Simulation summary

* Co(0001) (clean surface), surface Co atom (bonded to 9 Co, and to Al of the adsorbate; level with the adsorbate-free surface's top heavy atom) beside intact adsorbed AlMe2Cl, θ = 1.19 nm⁻²: r²SCAN ΔSCF on r²SCAN+rVV10 geometries (remark: its lab check passed, but had no case like this; partly dissociated, with a bond stretched by over 18%; its calibration, in a metal, may not carry over; at best metastable, as a reacted form is lower; about the mean of a spin-split line) Co 2p3/2 BE (vs. EF, one-point calibration to experiment) 778.38 eV